monoclinic Nb$_4$TeSe$_3$S$_4$ in Pm by HSE06+D3(BJ) (remark: doubtful: it includes the strain energy of another functional's geometry) => E$_{form}$ -1.0 eV/atom
LiSnAs in R-3m, (10-11) surface, 7.2 Å film by PBEsol => E$_{vac}$ − E$_{CBM}$ 3.3 eV
rhombohedral Mg$_4$Ag$_3$Sn (11$\bar{2}$0) in R$\bar{3}$m, 11.8 Å slab by PBEsol => work function φ 4.0 eV
KTaO3 in C2/c, neutral Ta vacancy (4-fold site), 40-atom cell by PBEsol => net spin magnetic moment per cell 1 Bohr magnetons, maximum local spin moment 0.620 Bohr magnetons
orthorhombic TiTaNbMo$_6$ in Fmm2, substitutional hafnium on the niobium site (HfNb), 1/4 substitution by r2SCAN+SOC (remark: doubtful: it includes the strain energy of another functional's geometry) => substitutional energy 0.5 eV
monoclinic Mg$_4$Ru$_2$AlIn in C2/m by PET-OMat-S (machine-learned potential) => cell volume per atom 19 Å^3/atom
trigonal Ge$_3$SeTe$_2$ (11$\bar{2}$0) in P3m1, 10.2 Å slab by PBEsol => computed lowest direct bandgap 0.622 eV
cubic NbFe$_3$ in Pm$\bar{3}$m by OFR2 => average DOS within approximately ±0.4 eV of the Fermi level 0.975 states/eV per atom, spin polarization near the Fermi level -30.78 %, maximum local spin moment 1.123 Bohr magnetons